| crystal | space group | functional | result |
|---|---|---|---|
| CeNpSe2S | Cmcm | r2SCAN+rVV10 | magnitude of m<sub>s</sub>(Ce) with SOC 1.02 μB; magnitude of m<sub>s</sub>(Np) with SOC 3.44 μB; total spin moment (SOC included) 4.86 μB per formula unit |
| Na2Ca3US6 | C2/m | r2SCAN | magnitude of m<sub>s</sub>(U) with SOC 1.80 μB |
| NiCrSbO<sub>6</sub> | #102 | r2SCAN+U | magnitude of m<sub>s</sub>(Ni) with SOC 1.59 μB; magnitude of m<sub>s</sub>(Cr) with SOC 1.26 μB |
| MoPt<sub>2</sub>Zn | #123 | r2SCAN | magnitude of m<sub>s</sub>(Mo) with SOC 0.49 μB |
| BaPuO2(TeO3)2 | C2/m | r2SCAN+rVV10 | magnitude of m<sub>s</sub>(Pu) with SOC 1.57 μB; total spin moment (SOC included) 1.89 μB per formula unit |
| SrNp<sub>2</sub>S<sub>5</sub> | #14 | r2SCAN | magnitude of m<sub>s</sub>(Np) with SOC 2.80 μB; total spin moment (SOC included) 5.75 μB per formula unit |
| CsNpO2(CO3) | P63/mmc | r2SCAN+U | magnitude of m<sub>s</sub>(Np) with SOC 1.50 μB; total spin moment (SOC included) 1.94 μB per formula unit |
| Cs<sub>2</sub>UNp<sub>2</sub>Te<sub>6</sub> | #12 | r2SCAN+rVV10 | magnitude of m<sub>s</sub>(U) with SOC 2.17 μB; magnitude of m<sub>s</sub>(Np) with SOC 3.63 μB; total spin moment (SOC included) 9.67 μB per formula unit |
| Rb2CdNp3S8 | Cm | r2SCAN+rVV10 | magnitude of m<sub>s</sub>(Np) with SOC 2.76 μB |
| La<sub>3</sub>FeWO<sub>6</sub>S<sub>3</sub> | #176 | r2SCAN | magnitude of m<sub>s</sub>(Fe) with SOC 3.61 μB |
| Ca<sub>2</sub>CmO<sub>4</sub> | #55 | r2SCAN | abs(m<sub>s</sub>) on Cm (SOC) 5.30 μB |
| Co<sub>4</sub>NiPt<sub>4</sub> | #139 | r2SCAN | magnitude of m<sub>s</sub>(Co) with SOC 2.13 μB; magnitude of m<sub>s</sub>(Ni) with SOC 0.87 μB; magnitude of m<sub>s</sub>(Pt) with SOC 0.37 μB; total spin moment (SOC included) 10.23 μB per formula unit |
| Sc3WO7 | C2221 | r2SCAN+U | magnitude of m<sub>s</sub>(W) with SOC 0.39 μB |
| Sr2CePuO6 | P21/c | r2SCAN+U | magnitude of m<sub>s</sub>(Pu) with SOC 3.37 μB; total spin moment (SOC included) 3.83 μB per formula unit |
| TiNbAuGa | #47 | r2SCAN | magnitude of m<sub>s</sub>(Ti) with SOC 0.43 μB |
| Pd<sub>2</sub>PtAu | #123 | r2SCAN | magnitude of m<sub>s</sub>(Pd) with SOC 0.07 μB; magnitude of m<sub>s</sub>(Pt) with SOC 0.09 μB; total spin moment (SOC included) 0.24 μB per formula unit |